Calculated properties

RhCo2 [C2/m]
functional: PBE
formation energy: 0.1 eV atom⁻¹

InAl2N3 [P3m1], -4.5% biaxial strain in the (0001) plane
functional: PBEsol
volume: 11 A^3/atom

Mg3ZnO4 [Cmmm], -2.4% uniaxial strain along [010], other dimensions held
functional: PET-OMat-S (machine-learned potential)
remark: without LO-TO splitting
ω_max(Γ): 569 1/cm

Sc4COCl4, nanosheet, +3% biaxial strain in its plane
functional: PBE
N(E) within ~0.2 eV of E_F: 0.339 states/eV per atom